Calculated properties

With hybrid DFT (HSE06), we obtain for trigonal MgZn2F6 (space group P-31m, No. 162) a theoretical band gap of 6.98 eV.
With PBEsol+D3(BJ), we obtain for tetragonal RbNaMg2As2 (space group P4mm, No. 99) a theoretical band gap of 0.94 eV.
Calculations on tetragonal RhPt (space group P4/nmm, No. 129) with WC yield a theoretical band gap of 0.00 eV.
With HSE12, we obtain for tetragonal LiIn2AsS2 (space group I-4m2, No. 119) a theoretical band gap of 1.84 eV.
With DD-RSH-CAM, we obtain for tetragonal lead titanate (space group P4mm, No. 99) (uniaxially strained by +0.75% along [110]) a theoretical band gap of 3.56 eV.
Calculations on Ti2Te3 (space group R-3m) with r2SCAN+rVV10 yield a theoretical band gap of 0.00 eV.
With HSE12, we obtain for cubic ZnZr3O (space group Pm-3m, No. 221) a theoretical band gap of 0.00 eV.
Calculations on tetragonal MgAs2 (space group I4_122, No. 98) (at a pressure of 4 GPa) with DD-RSH-CAM yield a theoretical band gap of 1.47 eV.
With hybrid DFT (HSE06), we obtain for tetragonal BaPt2Zn2 (space group I4/mmm, No. 139) (shear strain of +3.38% between the [100] and [001] directions) a theoretical band gap of 0.00 eV.
With mBJ, we obtain for triclinic AgZnAlTe3 (space group P1, No. 1) a theoretical band gap of 1.38 eV.
With GW (G₀W₀@r2SCAN), we obtain for KSiO2H (space group Cmcm) (on the lattice of KCO2H) a theoretical band gap of 4.25 eV.
With DFT (PBEsol), we obtain for orthorhombic VMoP2 (space group Pmm2, No. 25) (SL with (m, n) = (3, 3)) a theoretical band gap of 0.00 eV.